DFT results

With harmonic transition-state theory on optB88-vdW//rev-vdW-DF2, we obtain for *CH<sub>3</sub>CH<sub>2</sub>CHC → *CH<sub>3</sub>CHCHC + *H over W(110) (remark: the same calculation in rev-vdW-DF2 missed its lab check on barriers) a base-10 logarithm of the forward reaction rate constant in s⁻¹ at 200 °C of 9.9, a base-10 logarithm of the forward reaction rate constant in s⁻¹ at 300 °C of 10.4, a base-10 logarithm of the forward reaction rate constant in s⁻¹ at 400 °C of 10.8 and a log10 of the site-normalized backward rate constant in s⁻¹ at unit coverages, 300 °C of 5.8.